1. Sr2MgCu (P4mm), in the unit cell of Sr2MgAg: HSE density of states within about 0.2 eV of the Fermi level 0.360 states/eV per atom